Computed values

- Au$_2$BiCu$_2$ (P4/mbm): r2SCAN Au quadrupolar coupling constant C$_Q$ (absolute value) 179 MHz, highest zero-field quadrupole resonance frequency of the Au nuclei 89.3 MHz
- Sn(IO3)4 (P-1), Nb on Sn's site, in equilibrium with the phases into which the crystal would decompose: r²SCAN+rVV10 with HSE06 band edges formation energy with the Fermi level at midgap 0.74 eV
- ScInSe2 (R-3m): r²SCAN+SOC (remark: The undoped crystal's own electrons and holes change the coefficient by 10 μV/K or more up to 10¹⁹ per cm³ at 600 K and up to 10¹⁹ at 900 K, and the second set's often at heavier doping and lower temperature too. Those values hang on the gap, and on giving electrons and holes the same relaxation time. r2SCAN usually makes a gap too narrow. HSE06 gives these bands a gap of 0.45 eV) intrinsic Seebeck coefficient along the a axis at room temperature 4 μV K⁻¹
- Fe$_2$GdO$_5$Ra (P4/mmm): r²SCAN+U shifted to the HSE06 gap absorption coefficient at 589 nm from direct transitions 24 per μm
- Al$_2$MgO$_6$Ti (R3), point defect Sc$_\text{Mg}$, optimal growth conditions for forming the defect: r²SCAN with HSE06 band edges (remark: further charges may be stable) formation energy with the Fermi level at midgap -1.03 eV
- MnRhTiS4 (Cm): r²SCAN+SOC magnetocrystalline anisotropy energy per unit volume 0.11 MJ/m³, magnetocrystalline energy 0.081 meV per magnetic atom, anisotropy field 0.70 T, κ (magnetic hardness) 0.95, theoretical maximum energy product 30 kJ/m³
- AlIrRhTa (I$\bar{4}$m2): r2SCAN zz component of the Ir electric-field-gradient tensor in its principal axis system -8.39 ×10²¹ V/m², η$_Q$(Ir) 0.00, Ir quadrupolar coupling constant C$_Q$ (absolute value) 166 MHz, highest zero-field quadrupole resonance frequency of the Ir nuclei 82.8 MHz
- AuBaF (Cmcm): r²SCAN+rVV10 T$_{vis}$ of a 10 nm film 60 %
- K6HgF8 (R-3): r2SCAN Hg quadrupolar coupling constant C$_Q$ (absolute value) 11.0 MHz, highest zero-field quadrupole resonance frequency of the Hg nuclei 5.49 MHz
- YGa$_6$ on an AlGaSb$_2$ (001) substrate: r2SCAN interface energy 0.11 J/m^2
- OTeZr (P4/nmm), point defect Nb$_\text{Zr}$, optimal growth conditions for forming the defect: r²SCAN+rVV10 with HSE06 band edges formation energy with the Fermi level at midgap 1.04 eV
- AuBaSn$_4$ (Cmcm): r2SCAN zz component of the Au electric-field-gradient tensor in its principal axis system -5.81 ×10²¹ V/m², η$_Q$(Au) 0.33
- Cu$_2$HgSeSiTe$_3$ (Cm): r²SCAN+rVV10 Cu a-axis RMS displacement at 298 K 0.131 Å, √⟨u_b²⟩ of Cu at 298 K 0.132 Å, root-mean-square displacement of copper along the c axis at 298 K 0.137 Å, Hg a-axis RMS displacement at 298 K 0.168 Å, √⟨u_b²⟩ of Hg at 298 K 0.138 Å, root-mean-square displacement of mercury along the c axis at 298 K 0.149 Å
- FeRuV$_6$ (Pm$\bar{3}$): r2SCAN Néel transition temperature 183 K, magnetic ordering temperature in the mean-field approximation 284 K
- Se$_4$SiSr$_2$ (Ama2): r²SCAN+rVV10 Se a-axis RMS displacement at 298 K 0.116 Å, √⟨u_b²⟩ of Se at 298 K 0.118 Å, root-mean-square displacement of selenium along the c axis at 298 K 0.114 Å
- MgAl2Se4 (R-3m): HSE06+SOC intrinsic Seebeck coefficient along the a axis at 900 K -856 μV K⁻¹, Seebeck coefficient along c at zero doping and T = 900 K -1173 μV K⁻¹
- BaGaHSn (P3m1), point defect Va$_\text{H}$: DD-RSH-CAM ε(+/0) − E$_v$ 0.29 eV, E$_c$ − ε(+/0) 0.53 eV, ε(0/-) − E$_v$ 0.46 eV, E$_c$ − ε(0/-) 0.35 eV
- amorphous HfO2, Co on Hf's site: HSE06 (remark: this method missed its lab check; a learned potential made the glass; only 2 of 6 sites gave a value) std. dev. over sites, vertical level vs. VBM, -1 → 0 0.00 eV
- BaRuB (P4/nmm): r²SCAN+rVV10 Ru quadrupolar coupling constant C$_Q$ (absolute value) 192 MHz, highest zero-field quadrupole resonance frequency of the Ru nuclei 57.5 MHz, zz component of the B electric-field-gradient tensor in its principal axis system 1.60 ×10²¹ V/m², B quadrupolar coupling constant C$_Q$ (absolute value) 1.58 MHz, highest zero-field quadrupole resonance frequency of the B nuclei 0.788 MHz
- Au$_2$BaO$_4$ (I4$_1$/a), point defect La$_\text{Ba}$, chemical potentials set by the host's decomposition products: r²SCAN with HSE06 band edges (remark: further charges may be stable) formation energy at the VBM for charge state +1 -0.84 eV
- AuCuS$_3$Se (P2$_1$/m), 197Au Mössbauer spectrum: r2SCAN quadrupole splitting ΔE$_Q$ of Au 2.36 mm/s, zz component of the Au electric-field-gradient tensor in its principal axis system 22.2 ×10²¹ V/m², η$_Q$(Au) 0.13
- CoFeNbZn (F$\bar{4}$3m): r²SCAN+SOC magnetocrystalline anisotropy energy per unit volume 0.14 MJ/m³, magnetocrystalline energy 0.023 meV per magnetic atom
- Bi (I4/mmm): r²SCAN+rVV10 T$_{vis}$ of a 10 nm film 24 %
- Ag$_2$EuS$_4$Si (I222): r²SCAN+SOC magnetocrystalline anisotropy energy per unit volume 0.36 MJ/m³, magnetocrystalline energy 0.39 meV per magnetic atom
- HfNb2Fe9 (R-3m): r²SCAN+SOC magnetocrystalline anisotropy energy per unit volume 0.72 MJ/m³, magnetocrystalline energy 0.081 meV per magnetic atom, anisotropy field 1.4 T, κ (magnetic hardness) 0.71, theoretical maximum energy product 353 kJ/m³
- pabstite (BaO$_9$Si$_3$Sn), point defect La$_\text{Ba}$, optimal growth conditions for forming the defect: r²SCAN with HSE06 band edges (remark: further charges may be stable) formation energy with the Fermi level at midgap 0.33 eV
- Nd$_2$NpRb$_2$S$_6$ (C2/m): r²SCAN+rVV10 absolute local spin moment on Np with SOC included and 4f moments omitted 2.77 μ_B
- Ba6InAl (I4/mmm): r2SCAN Al quadrupolar coupling constant C$_Q$ (absolute value) 2.47 MHz, highest zero-field quadrupole resonance frequency of the Al nuclei 0.740 MHz
- Mg4P6N12S (I-43m), at 300 K: r2SCAN phonon frequency below which 50% of the heat is carried 76 1/cm, phonon frequency below which 90% of the heat is carried 191 1/cm
- BaFe$_2$Se$_3$ (Pm): r²SCAN+rVV10 and PBEsol+U total (electronic + ionic) dielectric constant 20.3
- P4/mmm TiAlN2(001) [rock salt (100)] on Fm-3m PbF2(111): r²SCAN+rVV10 with HSE06 band edges (remark: this method failed a lab check: a barrier's change between two metals on one substrate) Schottky barrier height for electrons 1.17 eV
- Ga$_5$Ir$_2$Sr (Immm): r2SCAN zz component of the Ir electric-field-gradient tensor in its principal axis system -10.4 ×10²¹ V/m², η$_Q$(Ir) 0.69